Calculated properties

[PBE0-D3(BJ)//ωB97X-D3(BJ)] gaseous Nb(NtBu)Cl⁻, quartet, anion of: (tert-butylimido)chloroniobium (remark: the doublet is spin-contaminated, so the true gap may differ much; a ground state's spin is unsure): electronic energy of the doublet relative to the quartet = 0.33 eV
[r2SCAN+rVV10] methylated amorphous SiO2 (a model of SiOCH), with 2.8 Si-CH3 and 1.4 OH per nm², carrying the product of O-H* + MoOF4 → O-MoOF3* + HF, reaction MoOF3* + H2 → MoHF3(OH)*, 1.45 nm² cell (remark: not checked against measurements; one patch of a glass that a learned potential made; the adsorbed and transition states count from slightly different forms of the surface; the reference surface relaxed to a lower form; the slab may have a lower form): activation barrier (from the adsorbed state) = 2.11 eV
[r2SCAN-D4/SMD//B3LYP-D4 with no outer waters] reaction of [Ga(H2PO4)(H2O)5]²⁺ with H2PO4⁻ in water to give [Ga(H2PO4)2(H2O)4]⁺ and H2O, ligand, in any protonation state: phosphate (remark: the same calculation in ωB97M-V/SMD missed its lab check; the method's mean absolute error on like measurements is 8.8 log units): log10 of the binding constant at 25 °C = 11.1
[r2SCAN+rVV10] GaEt3 adsorbed on Si0.5Ge0.5(100)-(2×1), with one Cl on each dimer atom, coverage 0.82 × 10¹⁴ cm⁻², molecular state (remark: one random arrangement of the alloy; at best metastable, as a reacted form is lower in r2SCAN+rVV10): shortest bond from adsorbate Ga to surface Cl = 2.90 Å, largest change in Ga-C bond length on adsorption = 0.011 Å
[transition-state theory on r2SCAN+rVV10] OH-terminated amorphous HfO2 (6.7 OH nm⁻²), reaction O-H* + HfCp2Me2 → O-Hf(C5H5)Me2* + CpH (HfCp2Me2 = bis(cyclopentadienyl)dimethylhafnium) at a full inhibitor layer of acetic acid (bound by AcOH + OH* → C2H3O2* + H2O; 6.7 per nm²), less one molecule per cell,, 1.19 nm² surface unit cell, gas-phase pressure of 10 Pa (remark: not checked against measurements; a surface atom is drawn up, over an unknown barrier; from a constrained structure, not a true saddle; one patch of a glass that a learned potential made; with estimated vibrations): log10 of the prefactor of the reaction from the adsorbed state in s⁻¹ (250 °C) = 11.3, log10 of the rate constant of the reaction from the adsorbed state in s⁻¹ (250 °C) = -12.3
[ωB97M-V//ωB97X-D3(BJ)] gaseous P(OMe), name: methoxophosphorus (remark: the singlet is spin-contaminated, so the true gap is probably about twice this): electronic energy of the singlet relative to the triplet = 0.28 eV
[r2SCAN meta-GGA] amorphous In-Zn mixed oxide with a molar In-to-Zn ratio of 1:1, O atom (bonded to 3 In and 1 Zn; 2.88 Å from the defect) at interstitial H (charge -1; as H on metal; nearest metals In at 1.8 Å, Zn at 2.3 Å, Zn at 2.6 Å, Zn at 2.7 Å and In at 3.2 Å) (remark: such values missed their lab check; a learned potential made the glass; usually not the lowest form at this charge): quadrupole coupling C_Q of ¹⁷O = -2.33 MHz, field-gradient asymmetry η = 0.88
[r2SCAN ΔSCF on HSE06 geometries] amorphous HfO2 film on amorphous In3GaZn2O8, In atom (bonded to 6 O at 2.10 to 2.30 Å; 2.4 Å into the amorphous In3GaZn2O8 from the interface) in a stack (remark: atoms' shifts narrowly missed their lab check; one small model of the interface): core-level In 3d binding-energy shift (relative to the mean line inside the amorphous In3GaZn2O8) = -0.15 eV
[rev-vdW-DF2] reaction between adsorbed cyclopentadienyl and an adsorbed oxygen atom on ruthenium (0001) giving cyclo[CCHCHCHCH] and OH (both adsorbed) (remark: this method missed its lab check): activation barrier from the separately adsorbed reactants = 1.76 eV
[HSE06 hybrid DFT] HfZrO4 [Pc], Ga on Hf's site, polar orthorhombic phase, Hf and Zr in alternate (001) planes, charge 0, spin 1/2, about C1 symmetry, nucleus: Hf with 7 O at 2.02 to 2.36 Å, 2.36 Å from the atom with the most spin (remark: a lower, rearranged state exists): net spin on the atom (in its Voronoi cell) = -0.010 electrons, net p spin on the atom (in its PAW sphere) = -0.001 electrons, net d spin on the atom (in its PAW sphere) = -0.009 electrons
[DFT (PBEsol)] cell of 16 TiO2 units in the α-PbO2 structure with 1 Ti exchanged for Al and 1 O for F, most stable configuration found, fully relaxed cell (remark: the same calculation in r2SCAN+rVV10 missed its lab check; these methods wrongly put other TiO2 phases below rutile; the α-PbO2-type cell's phonons weren't tested): energy relative to the rutile phase = -11.9 meV per formula unit
[BEEF-vdW on rescaled rev-vdW-DF2 geometries] inward diffusion of N at the Al/Sc-terminated Al3Sc(111) surface, the most weakly bound atom of an adsorbed layer of 4.6 N atoms/nm² (4 per cell), with the others left on the surface, from its most stable site up to 2.15 Å deep to that 2.15 to 4.3 Å deep (remark: not checked against measurements): overall barrier (without zero-point energy) = 1.50 eV
[RPBE ΔSCF on r2SCAN+rVV10 geometries] bare Mo(110), C atom (in CH3N; bonded to 3 H and N) of the adsorbed product of the step NMe2* → NMe* + CH3* (earlier: NMe2 is adsorbed alone), coverage 0.89 per nm² (remark: its lab check passed, but had no case like this; the product may have lower forms): core-level C 1s binding energy (from the Fermi level, calibrated to one measured line) = 285.27 eV
[r2SCAN-D4//ωB97X-D3(BJ)] gas-phase dissociative electron attachment e⁻ + Hf(MeCp)2Me(OMe) → Hf(MeCp)Me(OMe)⁻ + MeCp (remark: not checked against measurements): thermochemical threshold energy at 0 K = 3.69 eV
[B3LYP-D4/C-PCM] aqueous Ge(OH)3-H, before any attack on the bond shown by the dash: Ge-H distance (bond to the leaving group) = 1.523 Å
[one-shot HSE06 on r2SCAN+rVV10 orbitals and geometries] free-standing (110) film of 10 cation layers cut from zinc blende (F-43m) AlN, 4.4 × 4.4 × 4.4 Å cell setting, 2×2 lateral supercell, uptake of 3 HF per 54 Å² of each surface (remark: not checked against measurements): surface energy (mean of both faces, relative to the crystal and free HF at 0 K) = -0.4 J/m2, energy relative to the bulk wurtzite (P63mc) phase and free HF at 0 K = -15.7 meV per cation, energy of the crystal that it was cut from relative to the bulk wurtzite (P63mc) phase = 51.4 meV per cation, energy change from the bare film (per HF taken up, negative if favorable) = -3.203 eV
[r2SCAN+rVV10] graphene-supported Ni_5 cluster, energetically best arrangement flat on the substrate: shortest Ni-Ni distance within the cluster = 2.25 Å, shortest distance to a surface C atom = 1.94 Å, net Bader charge on the cluster = 0.94 e, net Hirshfeld spin moment on the cluster = 0.1 μB, adhesion energy against the free cluster frozen in this shape (positive if bound) = 1.57 eV
[ωB97M-V//ωB97X-D3(BJ)] the gas-phase dissociation AlH(OH)⁺ → AlH + OH⁺ (remark: not checked against measurements): dissociation energy at 0 K = 9.90 eV
[RPBE] Σ3 [1-10] (11 11 -4)/(1 1 16) asymmetrical tilt grain boundary in bcc tungsten (remark: the same calculation in r2SCAN missed its lab check): grain boundary energy = 1.674 J/m²
[scalar-relativistic MP2] single gas-phase pair of neutral Cl and Ta atoms, classical trajectories on the repulsive branch of the lowest potential curve found, at the stated c.m. energy (remark: not checked against measurements; less sure, as one determinant describes the pair poorly): momentum-transfer cross section (at 100 eV) = 4.10 Å², momentum-transfer cross section (at 300 eV) = 2.54 Å², momentum-transfer cross section (at 1000 eV) = 1.35 Å², momentum-transfer cross section (at 3000 eV) = 0.698 Å²
[HSE06+rVV10 on r2SCAN+rVV10 geometries] one Au atom on suspended single-layer 1H-MoSe2 with a vacancy cluster of one Mo plus three nearest-neighbour Se atoms, cut from the top face (remark: the same calculation in r2SCAN+rVV10 missed its lab check): binding energy (at its deepest site, against the free atom, positive if bound) = 3.62 eV, energy relative to the free atom (at the transition state for passing through) = -3.15 eV, energy relative to an adatom on the pristine sheet (at its deepest site) = -2.74 eV, energy relative to an adatom on the pristine sheet (at the transition state for passing through) = -2.27 eV
[harmonic transition-state theory on r2SCAN+rVV10//rev-vdW-DF2] the reaction AlCpI* → AlI* + (Cp)* on Al/Ni-terminated NiAl(110) (remark: the same calculation in rev-vdW-DF2 missed its lab check on barriers; the saddle has no imaginary mode on a rigid slab): log10 of the forward rate constant in s⁻¹ (200 °C) = 6.4, log10 of the forward rate constant in s⁻¹ (300 °C) = 7.3, log10 of the forward rate constant in s⁻¹ (400 °C) = 7.9, log10 of the backward rate constant in s⁻¹ (300 °C, per site at unit coverages) = 8.1
[r2SCAN ΔSCF] amorphous In-Ga-Zn oxide (In:Ga:Zn = 1:3:6), O atom (neighbours Ga at 1.82 Å (which has 4 O), Zn at 1.87 Å (4 O), Zn at 1.90 Å (4 O); 2.68 Å from the defect) at interstitial H (charge -1; as H on metal; nearest metals Zn at 1.6 Å, Zn at 1.6 Å, In at 2.7 Å, Zn at 3.1 Å and Zn at 3.2 Å) (remark: not checked against measurements; a learned potential made the glass; usually not the lowest form at this charge; includes a lasting rearrangement of the glass; without the cell's charged background, about 0.2 eV higher per unit of positive charge): core-level O 1s binding-energy shift (relative to its element's mean in the defect-free film) = -0.58 eV
[r2SCAN+rVV10//rev-vdW-DF2] CH3CH2CH2(ads) → CH3CH2CH(ads) + H(ads) on Al-terminated θ-phase CuAl2(001) (remark: not checked against measurements): reaction energy (each species adsorbed separately) = -0.09 eV
[r2SCAN + Boltzmann transport with a constant mean free path] D019 Mg0.25Cd0.75, r2SCAN-relaxed structure (remark: this method missed its lab check; the bands' parts of the mean Hall coefficient nearly cancel, so unequal scattering could change even its sign): apparent carrier density from the size of the mean Hall coefficient at 295 K = 4.71 ×10²² cm⁻³, Hall mobility at 295 K per nm of mean free path = 1.04 cm²/(V s)
[DD-RSH-CAM] hexagonal BN, chlorine dopant on a nitrogen site (remark: a charge may not be stable): transition level above valence band (+2/+1) = 2.90 eV, transition level below conduction band (+2/+1) = 3.83 eV, transition level above valence band (+1/0) = 3.10 eV, transition level below conduction band (+1/0) = 3.63 eV
[r2SCAN on r2SCAN+rVV10 geometries] a free-standing (-111) film of 6 cation layers cut from monoclinic (P21/c) ZrO2, bare, doped with 1 La for Zr and 1 interstitial H per 44 Å² cell, dopants in the outermost cation layer (remark: not checked against measurements): solution energy (taking up hexagonal La2O3 and H2O and giving off monoclinic ZrO2) = -1.715 eV per La, change on doping in the vacuum-level step (face near the dopants minus far face) = -1.18 eV
[DFT (PBEsol)] Lu-doped orthorhombic Pbcn Hf0.5Zr0.5O2 with 6.25% of cation sites doped and charge-compensating O vacancies on 1.56% of O sites, fully relaxed, single Hf15Zr15Lu2O63 SQS (remark: not checked against measurements): energy relative to the polar Pca21 phase = 110.7 meV per formula unit
[CCSD(T) with measured sublimation enthalpies] net reaction IrH(PF3)4 + 1/4 CH3CH2I → Ir + 4 PF3 + 1/2 CH4 + 1/4 HI (solid Ir, all other species gaseous): reaction enthalpy at 298 K = 2.28 eV
[PBE0-D3(BJ)] gas-phase reaction Ga(GeH3)Cl2 → GaCl2 + GeH3 (remark: not checked against measurements): bond dissociation enthalpy at 298 K = 269.5 kJ/mol, reaction entropy at 298 K and 1 bar = 148 J/(mol K)
[r2SCAN (VASP)] cubic GaP [F-43m, #216], Y substituting for Ga at an intrinsic stacking fault (ISF) on (111), defect charge of 0: Bader charge of Y (on the site nearest the fault plane) = 1.8 e, shortest Y-P distance (on the site nearest the fault plane) = 2.639 Å, displacement of Y off its site (on the site nearest the fault plane) = 0.12 Å, Bader charge of Y (far from the fault) = 1.8 e, shortest Y-P distance (far from the fault) = 2.635 Å, displacement of Y off its site (far from the fault) = 0.02 Å
[binary-encounter-Bethe (BEB) theory on Hartree-Fock orbitals with an ωB97M-V threshold] gaseous Al(acac)3, name: tris(acetylacetonato)aluminium (remark: not checked against measurements): total electron-impact ionization cross section at 70 eV = 44.1 Å², total electron-impact ionization cross section at 100 eV = 43.9 Å², total electron-impact ionization cross section at 200 eV = 35.9 Å², total electron-impact ionization cross section at 500 eV = 21.6 Å², total electron-impact ionization cross section at 1000 eV = 13.2 Å²